* ordered Cd0.75Hg0.25Te [P-43m]: HSE (remark: doubtful: it includes the strain energy of another functional's geometry) mixing enthalpy with respect to F-43m HgTe and F-43m CdTe 3.852 meV per atom
* ordered Cd0.25Hg0.75Te [P-43m]: PBE+D3(BJ) mixing enthalpy with respect to F-43m HgTe and F-43m CdTe -1.004 meV per atom